Computed values

r2SCAN meta-GGA predicts that NbNiRhRu [Pmmm, no. 47] has a μ_0M_s of 0.050 T and a spin polarization P at the Fermi energy of 16 %.